Calculated properties

| formula | space group | system | method | remark | result |
|---|---|---|---|---|---|
| bare Ru(0001) | - | dicarbonyl(cyclopentadienyl)(ethyl)ruthenium adsorbed on a full inhibitor layer of acetylacetone (enol) (bound by Hacac → C5H7O2* + ½ H2; 2.5 per nm²), 1.57 nm² cell | transition-state theory on rev-vdW-DF2//r2SCAN+rVV10 | not checked against measurements; with estimated vibrations | Arrhenius parameter E<sub>a</sub> of molecular desorption at 250 °C 0.58 eV; lg(k<sub>des</sub>/s⁻¹), molecular desorption, T = 150 °C 11.0; lg(k<sub>des</sub>/s⁻¹), molecular desorption, T = 250 °C 12.4 |
| GaN(0001), with NH2 on three in four of the top Ga atoms and NH3 on the rest | - | band of the torsion of NH2 bonded to Ga (the 3rd highest in wavenumber of 4 such; 3 modes per cell), 1.0 nm² cell | PBEsol | the slab has an unscreened polarization field | harmonic vibrational frequency (intensity-weighted average) 446 cm-1 |
| amorphous In-Ga oxide (In:Ga = 1:5) | - | O atom (neighbours Ga at 1.82 Å (which has 4 O), Ga at 1.88 Å (4 O), Ga at 2.04 Å (4 O); 2.3 Å from the defect) at an O vacancy (charge 0; the missing O was bonded to 3 Ga; nearest metals Ga at 1.5 Å, Ga at 1.6 Å, Ga at 2.2 Å, Ga at 3.5 Å and Ga at 3.9 Å) | HSE06 on r2SCAN geometries | such values missed their lab check; a learned potential made the glass; the sign means little, as η is near 1 | ¹⁷O QCC (C_Q) -5.23 MHz; electric-field-gradient (EFG) asymmetry η 1 |
| rupture of the Si–N linkage upon OH⁻ attack on Si(NH<sub>2</sub>)<sub>2</sub>F–NHSiH<sub>3</sub> (a molecular model of silicon nitride) in aqueous media | - | 2 additional explicit H₂O, etchant at 1 mol L⁻¹, associative reaction path | r2SCAN-D4/SMD//B3LYP-D4 | this method missed its lab check | Gibbs free energy of the product complex relative to the separated reactants at 25 °C -38.2 kJ mol⁻¹ |
| 3C-SiC | F-43m | Ga on C's site, charge -1 | PBEsol | - | d(Ga–Si) for the 4 closest Si atoms 2.14 Å; spring constant along the Ga–Si axis for each of the 4 nearest Si atoms 15.7 eV/Å² |
| amorphous indium zinc oxide with an atomic In:Zn ratio of 1:2 | - | O atom (neighbours Zn at 1.86 Å (which has 3 O), Zn at 1.90 Å (4 O), Zn at 1.94 Å (4 O); 3.28 Å from the defect) at an O vacancy (charge 0; the missing O was bonded to 1 In and 3 Zn; nearest metals In at 1.3 Å, Zn at 1.7 Å, Zn at 2.4 Å, Zn at 2.6 Å and Zn at 3.5 Å) | LAK ΔSCF on r2SCAN geometries | not checked against measurements; a learned potential made the glass | O 1s binding energy relative to the average for oxygen in the defect-free film -0.34 eV |
| non-crystalline In–Ga–Zn oxide with [In]:[Ga]:[Zn] = 3:1:2 | - | O atom (bonded to 4 In at 2.12 to 2.22 Å), defect-free, melt-quenched sample 7 | LAK on r2SCAN geometries | such values missed their lab check; a learned potential made the glass | ¹⁷O QCC (C_Q) -1.86 MHz |
| gas-phase reaction Si(OCH3)3(CH2CH2CH3) + SiF(OH)(OSiH3)2 → Si(OCH3)2(CH2CH2CH3)(OSiF(OSiH3)2) + CH3OH | - | second reactant: a molecular model of a silanol beside a fluoride; surface modeled: silica | r2SCAN-D4//ωB97X-D3(BJ) | not checked against measurements | enthalpy of reaction at 298 K -35.4 kJ mol⁻¹ |
| α-quartz SiO<sub>2</sub>(0001) with a geminal silanol density of 9.7 nm⁻² | - | surface O atom (bonded to H, and to O of the adsorbate; accepting an H bond from O, donating an H bond to O; 0.1 Å above the adsorbate-free surface's top heavy atom) beside reacted atomic O (turned into HO2 (with OH from the slab, on Si)), adsorbed at an areal density of 0.70/nm² | HSE06 ΔSCF on r2SCAN+rVV10 geometries | its lab check passed, but had no case like this; other products may be lower; less sure, as electrons probably drifted into a level that the hole pulls down | O 1s core ionization energy (relative to the vacuum level of the surface with no adsorbate, calibrated using one experimental peak) 539.62 eV; XPS chemical shift of O 1s from the substrate component 1.64 eV |
| gas-phase reaction CH3CH2CCH → CH2CCH + CH3 | - | - | ωB97M-V//PBE0-D3(BJ) | - | reaction enthalpy at 298 K 329.0 kJ mol⁻¹ |
| the gas-phase dissociative ionization e⁻ + Si2F6 → SiF3SiF2⁺ + F + 2 e⁻ | - | parent molecule: hexafluorodisilane | B2GP-PLYP-D3(BJ)//ωB97X-D3(BJ) | not checked against measurements | E<sub>th</sub> (thermochemical, 0 K) 14.99 eV |
| P + Rh system (two neutral atoms in free space) | - | in the lowest electronic state located | scalar-relativistic r2SCAN | - | highest occupied molecular orbital energy at a separation of 1.8 Å -4.71 eV; highest occupied molecular orbital energy at a separation of 2 Å -4.68 eV |
| clean RuAl(110) | - | surface Ru atom (bonded to 6 Al and 4 Ru, and to 2 C and Ru of the adsorbate; 0.3 Å above the adsorbate-free surface's top heavy atom; one of 2 alike) beside intact adsorbed (2,4-dimethylpentadienyl)(ethylcyclopentadienyl)ruthenium, adsorbed at an areal density of 1.00/nm² | r2SCAN+rVV10 | partly dissociated, with a bond stretched by over 18% | Ru–Ru bond length to the adsorbate 2.76 Å |
| single Sn atom on freestanding pristine monolayer 1T-HfS<sub>2</sub> | - | - | HSE06+rVV10 on r2SCAN+rVV10 geometries | the same calculation in r2SCAN+rVV10 missed its lab check; may not be converged | binding energy at the most stable site, relative to the free atom (positive = bound) 1.88 eV; transition-state energy for penetration relative to the free atom 2.27 eV |
| W(C<sub>6</sub>H<sub>6</sub>)<sub>2</sub>(g) + 2 SiH<sub>3</sub>CH<sub>3</sub>(g) → WSi<sub>2</sub>(s) + 7 C<sub>2</sub>H<sub>2</sub>(g) + 5 H<sub>2</sub>(g) | - | - | rev-vdW-DF2 | this method missed its lab check, putting depositions too far uphill | reaction energy (electronic) 14.44 eV; free energy change of the reaction at 200 °C, 1 bar of each gas 7.07 eV; free energy change of the reaction at 300 °C, 1 bar of each gas 5.75 eV; free energy change of the reaction at 400 °C, 1 bar of each gas 4.41 eV |
| the aqueous conversion of [ZnF2(H2O)4] (octahedral, singlet) to [ZnF2(H2O)3] (trigonal bipyramidal, singlet) | - | balanced by liquid water | ωB97M-V/SMD//B3LYP-D4 with no outer waters | not checked against measurements | ΔG° at 25 °C -5.4 kJ mol⁻¹ |